DFT results

formula & space group & system & theory & work function [eV] \\
\hline
Ba$_2$Ir$_3$PdSb$_4$ & P-4m2 & (101)-oriented surface, outermost layer PdSb, subsurface IrSb & r2SCAN meta-GGA & 4.74 \\
CaAu2 & Imma & (011) surface, ending in Au over CaAu & r2SCAN meta-GGA & 3.77 \\